Simulation summary

LDA run on WRh2Co, (100) slab, about 8 Å thick ({0001} on the underlying hexagonal axes), with Cu for the outermost Co finished: electronic DOS in a window of about ±0.2 eV centered on the Fermi energy = 0.818 states/eV per atom
SCAN+rVV10 run on D022 niobium trialuminide, Cu incorporated on the Al sublattice (site 2 of 2), 1 in 27 finished: electronic DOS in a window of about ±0.4 eV centered on the Fermi energy = 0.253 states/eV per atom
r2SCAN+rVV10 run on tetragonal Tl3CoCl5 in I4/mcm, neutral Tl monovacancy (10-fold site), 36-atom cell finished: net spin magnetic moment per cell = 13 μB, maximum spin magnetic moment on a single atom = 2.605 μB
r²SCAN run on tetragonal VWPd4 in P4/mmm, (110) slab, 7.7 Å film finished: avg. NN distance r_NN = 2.565 Å, distance between the top and bottom atomic planes of the slab = 5.983 Å, shortest interatomic distance d_min = 2.440 Å
PET-MAD-S 1.6 (machine-learned potential) run on orthorhombic Ca3TaN3 in Cmcm, neutral Ca monovacancy (4-fold site), 28-atom cell, from the pure elements finished: formation energy E_f = 3.70 eV
HSE06 run on SrIr2As2 in I4/mmm, (100) surface, 8.1 Å film (remark: doubtful: it includes the strain energy of another functional's geometry) finished: surface energy per unit area = 0.87 J/m²
r2SCAN+rVV10 run on tetragonal Ba3Sc2Cu2O5S2 in I4/mmm, neutral Sc-on-Cu antisite defect, 28-atom cell (remark: doubtful: the moment doesn't fit the electron count, so bands are partly filled on this k-mesh) finished: net spin magnetic moment per cell = 0.632 μB, maximum spin magnetic moment on a single atom = 0.328 μB
HSEsol run on tetragonal ordered TiIn0.8Al0.2 in P4/mmm, (101) slab, 11.6 Å film finished: work function Φ = 3.63 eV
HSE06+D3(BJ) run on AcFBrI in R3m, sheet, 2 layers (remark: doubtful) finished: ionisation energy = 7.25 eV
LDA run on Ti5Ru3 in P4/mmm, (110) surface, 4.3 Å film finished: electronic DOS in a window of about ±0.2 eV centered on the Fermi energy = 1.316 states/eV per atom
HSEsol run on Zr3Fe in Cmcm, (100) surface, 4.9 Å film (remark: doubtful: it includes the strain energy of another functional's geometry) finished: surface energy per unit area = 1.49 J/m²
r²SCAN run on H2Cu3O2F4 in P21/c, S substituting for O, 1 in 8 (remark: not the ground state) finished: net spin magnetic moment per cell = 12 μB, maximum spin magnetic moment on a single atom = 0.762 μB